crystal; system; method; remark; electron affinity [eV]
GeSb2Se4; two-dimensional (2D) nanosheet; GGA-PBE; doubtful; 5.62